Computed values

At the AM05 level, VIr2Zn intermetallic in No. 123 (biaxial ε∥ = -1%, (001) plane) shows a density of states within about 0.2 eV of the Fermi level of 0.763 states/eV per atom, a mean Fermi velocity of 4.997 10⁵ m/s, an energy relative to the unstrained cell of 2.149 meV/atom and a mean in-plane stress, positive in tension of -2.625 GPa.